Simulation summary

| Compound | System | Method | Remark | Result |
|---|---|---|---|---|
| ferroelectric orthorhombic hafnium dioxide | complex of substitutional silicon on the hafnium site and substitutional yttrium on the hafnium site, lowest formation energy configuration for each q | DD-r2SCAN | not checked against measurements | lowest principal elastic dipole moment at charge -1 and EF = Ev (positive sign: defect expands the lattice) 8.5 eV; median eigenvalue of Pij for q = -1 and EF = Ev (positive = lattice expansion) 12.9 eV; largest eigenvalue of the defect force-dipole tensor at charge -1, with the Fermi level at the valence band edge (positive when the defect expands the lattice) 19.5 eV |
| hexagonal gallium(III) nitride | complex of substitutional arsenic on the nitrogen site and substitutional manganese on the gallium site, lowest formation energy configuration for each q | DD-r2SCAN | not checked against measurements | lowest principal elastic dipole moment at charge +1 and EF = Ev (positive sign: defect expands the lattice) 13.0 eV; median eigenvalue of Pij for q = +1 and EF = Ev (positive = lattice expansion) 19.9 eV; largest eigenvalue of the defect force-dipole tensor at charge +1, with the Fermi level at the valence band edge (positive when the defect expands the lattice) 27.3 eV |